We ran rev-vdW-DF2 on scission of surface-bound MoO(C₂H₅)F₃ into surface-bound MoOF₃ and C₂H₅ on Mo(110) and found that its r(Mo···C) of the scissile bond in the transition structure is 2.82 Å, its magnitude of the TS imaginary frequency with the slab atoms held fixed is 97 cm^-1, its net Bader charge on the adsorbate in the activated complex is -1.91 e and its zero-point vibrational energy correction to the forward reaction barrier is -0.04 eV.